DFT results

Zn₃Cd₂S₂Te₃ in R3m, under biaxial strain of +0.8% in the (0001) plane by DFT (r2SCAN) → lowest optical phonon frequency at Γ (imaginary shown as negative) 25.41 cm^-1
Al₂Ag₂Mg in C2/m by DFT (r2SCAN) → lowest optical phonon frequency at Γ (imaginary shown as negative) 68.78 cm^-1